DFT results

Compound & Symmetry & Functional & Remark & Formation energy from the elements [eV atom⁻¹] \\
\hline
BaWSe3 & Pm-3m & DFT-PBEsol & - & -0.77 \\
TiNi2 & Fd-3m & DFT-r2SCAN & - & -0.35 \\
Y4As3P & Pm-3m & PET-OMat-S (machine-learned potential) & - & -1.58 \\
NaCaSbCl6 & P312 & DFT-r2SCAN & - & -1.80 \\
SrVO2H & P4/mmm & rSCAN & doubtful: it includes the strain energy of another functional's geometry & -2.31 \\
CaTiF6 & R-3 & DFT-r2SCAN & - & -3.92 \\
CeNiAl & P-62m & AM05 & doubtful: it includes the strain energy of another functional's geometry & -0.51 \\
Au5Al & Pmmn & MACE-MPA-0 (machine-learned potential) & - & -0.16 \\
MgPd2Ag & Fm-3m & optB88-vdW & - & -0.47 \\
Al2SSe2 & Immm & PET-OMat-S (machine-learned potential) & - & -0.77 \\
Ni5Cu2Al7 & Cmmm & BEEF-vdW & doubtful: it includes the strain energy of another functional's geometry & -0.53 \\
Zr4MoN4 & I4/m & vdW-DF-cx & doubtful: it includes the strain energy of another functional's geometry & -1.83 \\